Compound & Space group & Case & Functional & Remark & Result \\
\hline
ZrN (zirconium nitride) & #225 & carbon atoms randomly occupying nitrogen lattice sites, defect-to-lattice-site ratio 5.8:100, corresponding to 12% of the nitrogen positions & LDA on PBEsol geometries & - & density of states at the Fermi level 0.34 states/(eV atom) \\
TaN & P-6m2 & free-standing 0.61 nm diameter [2-1-10] nanowire, 8 atoms per repeat, as Ta4N4 & RPBE on rescaled r2SCAN geometries & - & density of states at the Fermi level 0.371 states/(eV atom) \\
Os & #194 & freestanding [2$\bar{1}$$\bar{1}$0]-oriented nanowire, 1.23 nm in diameter,, 23 atoms/cell & PBEsol on rescaled r2SCAN geometries & functionals differ widely on its moments; its moments gain little, and may vanish with more k-points & density of states at the Fermi level 1.01 states/(eV atom) \\
NiSi (nickel silicide) & #62 & freestanding [001]-oriented nanowire, 1.07 nm in diameter,, 42 atoms per unit cell, composition Ni$_{21}$Si$_{21}$ & r²SCAN & partly reconstructed from the ideal cut & density of states at the Fermi level 0.434 states/(eV atom) \\
amorphous Ni2Si & - & melt-quenched & GGA-PBEsol & a learned potential made the glass & density of states at the Fermi level 0.51 states/(eV atom); energy above the Pnma crystal 0.142 eV/atom \\
VSi2 & P6222 & antisite disorder, long-range order parameter 0.90, where 1 is ordered and 0 random & GGA-PBEsol & - & density of states at the Fermi level 0.54 states/(eV atom); energy above the perfect crystal 0.106 eV/atom \\
intermetallic NiAl & #221 & unsupported 4.05-nm-thick nanosheet with (110) faces, made, 20 monolayers & RPBE on rescaled r2SCAN geometries & - & density of states at the Fermi level 0.440 states/(eV atom) \\
Cu & #225 & randomly located carbon interstitial defects (C_i), 5.8 defects per 100 lattice sites & r2SCAN on PBEsol geometries & - & density of states at the Fermi level 0.30 states/(eV atom) \\
W & #229 & unsupported 1.75-nm-thick nanosheet with (100) faces, made, 11 monolayers & PBEsol on rescaled r2SCAN geometries & - & density of states at the Fermi level 0.688 states/(eV atom) \\
Rh & #225 & phosphorus atoms randomly occupying rhodium lattice sites, 12.0 defects per 100 lattice sites & GGA-PBEsol & many defects may have changed form on relaxing & density of states at the Fermi level 1.2 states/(eV atom) \\
CoSi (cobalt silicide) & #198 & unsupported 0.66-nm-thick nanosheet with (100) faces, made, 12 atomic layers, both surfaces Co/Si-terminated and cleaved 0.87 Å above the next Co/Si layer & r²SCAN & magnetic here, unlike the bulk, perhaps spuriously; functionals differ widely on its moments & density of states at the Fermi level 0.375 states/(eV atom) \\
Mo$_2$N (molybdenum nitride) & #141 & freestanding [001]-oriented nanowire, 0.59 nm in diameter,, 18 atoms per unit cell, composition Mo$_{12}$N$_6$ & r²SCAN & - & density of states at the Fermi level (broadened, with the Fermi level inside its gap) 0.0203 states/(eV atom) \\
intermetallic RhAl & #221 & freestanding [111]-oriented nanowire, 1.33 nm in diameter,, 54 atoms per unit cell, composition Al$_{27}$Rh$_{27}$ & PBEsol on rescaled r2SCAN geometries & - & density of states at the Fermi level 0.490 states/(eV atom) \\
intermetallic TiAl & #123 & randomly located oxygen interstitial defects (O_i), 2.9 defects per 100 lattice sites & GGA-PBEsol & - & density of states at the Fermi level 0.84 states/(eV atom) \\
Mo$_3$Si (molybdenum silicide) & #223 & freestanding [111]-oriented nanowire, 0.42 nm in diameter,, 8 atoms per unit cell, composition Mo$_6$Si$_2$ & r²SCAN & partly reconstructed from the ideal cut & density of states at the Fermi level (broadened, with the Fermi level inside its gap) 0.000 states/(eV atom) \\
Pt2Al3 & P-3m1 & randomly placed Al atoms on Pt sites, 6.0 per 100 lattice sites, or 15% of the Pt sites & GGA-PBEsol & - & density of states at the Fermi level 0.20 states/(eV atom) \\
Co & #194 & unsupported 2.97-nm-thick nanosheet with (0001) faces, made, 15 monolayers & RPBE on rescaled PBEsol geometries & - & density of states at the Fermi level 0.948 states/(eV atom) \\
Ag & #225 & unsupported 0.24-nm-thick nanosheet with (111) faces, made, 1 monolayer & PBEsol on rescaled r2SCAN geometries & - & density of states at the Fermi level 0.251 states/(eV atom) \\
MoP (molybdenum phosphide) & #187 & freestanding [10$\bar{1}$0]-oriented nanowire, 0.92 nm in diameter,, 26 atoms per unit cell, composition Mo$_{13}$P$_{13}$ & RPBE on rescaled r2SCAN geometries & functionals differ widely on its moments & density of states at the Fermi level 0.674 states/(eV atom) \\
amorphous solid W$_{72}$Si$_{18}$N$_{10}$ & - & melt-quench model & GGA-PBEsol & a learned potential made the glass & density of states at the Fermi level 0.57 states/(eV atom) \\
intermetallic Ru$_2$Al$_3$ & #139 & randomly located oxygen interstitial defects (O_i), 6.0 defects per 100 lattice sites & LDA on PBEsol geometries & a cell changed shape, which a film might not allow & density of states at the Fermi level 0.29 states/(eV atom) \\
intermetallic CuAl$_2$ & #140 & unsupported 0.57-nm-thick nanosheet with (110) faces, made, ordered fluorine adsorption at 4.9 atoms/nm² on the upper face of a slab of 5 atomic planes, each side ending in Al initially 1.35 Å from the Al plane beneath & RPBE on rescaled r2SCAN geometries & - & density of states at the Fermi level (per atom of the conductor) 0.435 states/(eV atom) \\
NbSi$_2$ (niobium silicide) & #180 & Si lattice sites left vacant at random, defect-to-lattice-site ratio 3.2:100, corresponding to 5% of the silicon positions & r2SCAN on PBEsol geometries & - & density of states at the Fermi level 0.33 states/(eV atom) \\
Al2Y & Fd-3m & randomly placed Al atoms on Y sites, 5.9 per 100 lattice sites, or 18% of the Y sites & r2SCAN on PBEsol geometries & - & density of states at the Fermi level 0.51 states/(eV atom) \\